Computed values

DFT-r2SCAN predicts that the As1 Ru1(011) surface (Pnma) (remark: on (011), with the saddle 0.35 eV below the gas) has a dissociative adsorption barrier of gas-phase H₂ (r2SCAN) of 0 eV.
DFT-r2SCAN predicts that the N2 Sc1 Ti1(10-14) surface (R-3m) (remark: on (10−14), next to N and Sc) has a dissociative adsorption barrier of gas-phase H₂ (r2SCAN) of 0.6 eV, a kinetic barrier to dissociation of surface-bound H₂ with the r2SCAN meta-GGA of 0.72 eV, an energy of the H₂ dissociation transition state with the r2SCAN functional of 0.60 eV and an EFS(H₂ dissociation, adjacent fragments, r²SCAN) of 0.55 eV.
DFT-r2SCAN predicts that the Al2 C3 Cd4 Nb4 Ti2(0001) surface (R-3m) (remark: on (0001), nearest to Cd) has a dissociative adsorption barrier of gas-phase H₂ (r2SCAN) of 1.46 eV and an energy of the H₂ dissociation transition state with the r2SCAN functional of 1.46 eV.
DFT-r2SCAN predicts that the Ca1 O4 Y2(001) surface (Pnma) (remark: on (001), next to Ca and O) has a dissociative adsorption barrier of gas-phase H₂ (r2SCAN) of 0.32 eV, a kinetic barrier to dissociation of surface-bound H₂ with the r2SCAN meta-GGA of 0.45 eV, an energy of the H₂ dissociation transition state with the r2SCAN functional of 0.32 eV and an EFS(H₂ dissociation, adjacent fragments, r²SCAN) of 0.06 eV.
DFT-r2SCAN gives the (110) surface of Mg4Pd5Sb4 (P-43m) (remark: on the MgPdSb side of (110), nearest to Pd) a dissociative adsorption barrier of gas-phase H₂ (r2SCAN) of 0.11 eV, a kinetic barrier to dissociation of surface-bound H₂ with the r2SCAN meta-GGA of 0.17 eV, an energy of the H₂ dissociation transition state with the r2SCAN functional of 0.11 eV and an EFS(H₂ dissociation, adjacent fragments, r²SCAN) of -0.08 eV.
DFT-r2SCAN gives the Al1 Nb1 Sb1(001) surface (P4/nmm) (remark: on (001), nearest to Nb) a dissociative adsorption barrier of gas-phase H₂ (r2SCAN) of 1.29 eV and an energy of the H₂ dissociation transition state with the r2SCAN functional of 1.29 eV.
the study of a molecule's splitting in DFT (r2SCAN, on a path from the gas that only a learned potential relaxed) predicts that the O9 Ta4(31-1) surface (C2/c) (remark: on (31−1)) has a dissociative adsorption barrier of gas-phase H₂ (r2SCAN) of 0 eV.
DFT-r2SCAN gives the B1 In1 Sc1(0001) surface (P-3m1) (remark: on (0001), next to In) a dissociative adsorption barrier of gas-phase H₂ (r2SCAN) of 1.26 eV, an energy of the H₂ dissociation transition state with the r2SCAN functional of 1.26 eV and an EFS(H₂ dissociation, adjacent fragments, r²SCAN) of 0.63 eV.
DFT-r2SCAN predicts that the Co1 Na1 Ni2 O4(021) surface (Cmmm) (remark: on (021), next to Co and O) has a dissociative adsorption barrier of gas-phase H₂ (r2SCAN) of 0.14 eV, a kinetic barrier to dissociation of surface-bound H₂ with the r2SCAN meta-GGA of 0.24 eV, an energy of the H₂ dissociation transition state with the r2SCAN functional of 0.14 eV and an EFS(H₂ dissociation, adjacent fragments, r²SCAN) of -0.31 eV.
DFT-r2SCAN gives the C1 Hf2 N4(10-11) surface (P-3m1) (remark: on (10−11), next to Hf and N) a dissociative adsorption barrier of gas-phase H₂ (r2SCAN) of 0.43 eV, a kinetic barrier to dissociation of surface-bound H₂ with the r2SCAN meta-GGA of 0.56 eV and an energy of the H₂ dissociation transition state with the r2SCAN functional of 0.43 eV.
DFT-r2SCAN gives the Se1 Si3 Ti1 Zr1(010) surface (Cmcm) (remark: on (010), next to Se and Zr) a dissociative adsorption barrier of gas-phase H₂ (r2SCAN) of 2.17 eV, an energy of the H₂ dissociation transition state with the r2SCAN functional of 2.17 eV and an EFS(H₂ dissociation, adjacent fragments, r²SCAN) of 1.90 eV.
DFT-r2SCAN predicts that the Ag6 Mg9 Ni1(110) surface (Pm-3m) (remark: on the Mg5NiAg2 side of (110), nearest to Ni) has a dissociative adsorption barrier of gas-phase H₂ (r2SCAN) of 0.13 eV and an energy of the H₂ dissociation transition state with the r2SCAN functional of 0.13 eV.
DFT-r2SCAN gives the (100) surface of Cs4B5C25 (Amm2) (remark: on the second side of (100), next to B and Cs) a dissociative adsorption barrier of gas-phase H₂ (r2SCAN) of 1.17 eV, a kinetic barrier to dissociation of surface-bound H₂ with the r2SCAN meta-GGA of 1.30 eV, an energy of the H₂ dissociation transition state with the r2SCAN functional of 1.17 eV and an EFS(H₂ dissociation, adjacent fragments, r²SCAN) of 1.11 eV.
DFT-r2SCAN gives the Rh4 W1 Zn3(100) surface (P4/mmm) (remark: on the RhZn side of (100), with the saddle 0.60 eV below the gas) a dissociative adsorption barrier of gas-phase H₂ (r2SCAN) of 0 eV.
DFT-r2SCAN gives the MnP-type MoAs(101) surface (remark: on (101), nearest to Mo) a dissociative adsorption barrier of gas-phase H₂ (r2SCAN) of 0.02 eV.
DFT-r2SCAN gives the As5 Nb6 S4(0001) surface (P-62m) (remark: on (0001), nearest to As and S) a dissociative adsorption barrier of gas-phase H₂ (r2SCAN) of 0.9 eV, an energy of the H₂ dissociation transition state with the r2SCAN functional of 0.90 eV and an EFS(H₂ dissociation, adjacent fragments, r²SCAN) of -0.10 eV.
DFT-r2SCAN predicts that the Mo1 Sb1 Sn1(110) surface (P4/mbm) (remark: on the second side of (110), nearest to Mo) has a dissociative adsorption barrier of gas-phase H₂ (r2SCAN) of 0.16 eV and an energy of the H₂ dissociation transition state with the r2SCAN functional of 0.16 eV.
the study of a molecule's splitting in DFT (r2SCAN, on a path from the gas that only a learned potential relaxed) predicts that the (001) surface of Bi2CoIrSe2 (P21) (remark: on (001)) has a dissociative adsorption barrier of gas-phase H₂ (r2SCAN) of 0 eV.
DFT-r2SCAN gives the Ge1 Se1 Ti2(001) surface (Pmma) (remark: on the Ge side of (001), with the saddle 0.05 eV below the gas) a dissociative adsorption barrier of gas-phase H₂ (r2SCAN) of 0 eV.
DFT-r2SCAN gives the Li2 Pd1 Sn1(110) surface (F-43m) (remark: on (110), next to Pd) a dissociative adsorption barrier of gas-phase H₂ (r2SCAN) of 0.26 eV and an energy of the H₂ dissociation transition state with the r2SCAN functional of 0.26 eV.
DFT-r2SCAN predicts that the Sc1 Si1(001) surface (I4₁/amd) (remark: on (001), next to Sc) has a dissociative adsorption barrier of gas-phase H₂ (r2SCAN) of 0.35 eV, a kinetic barrier to dissociation of surface-bound H₂ with the r2SCAN meta-GGA of 0.54 eV, an energy of the H₂ dissociation transition state with the r2SCAN functional of 0.35 eV and an EFS(H₂ dissociation, adjacent fragments, r²SCAN) of -0.45 eV.
DFT-r2SCAN gives the Ga8 Pd3 Tm3(001) surface (Immm) (remark: on (001), nearest to Ga and Tm) a dissociative adsorption barrier of gas-phase H₂ (r2SCAN) of 0.08 eV, a kinetic barrier to dissociation of surface-bound H₂ with the r2SCAN meta-GGA of 0.30 eV and an energy of the H₂ dissociation transition state with the r2SCAN functional of 0.08 eV.
the study of a molecule's splitting in DFT (r2SCAN, on a path from the gas that only a learned potential relaxed) gives the As6 Ge1 Os1 Re2(112) surface (I4/mmm) (remark: on (112)) a dissociative adsorption barrier of gas-phase H₂ (r2SCAN) of 0 eV.
DFT-r2SCAN gives the As1 Co4 P3(001) surface (P2₁/m) (remark: on (001), nearest to Co) a dissociative adsorption barrier of gas-phase H₂ (r2SCAN) of 0.15 eV.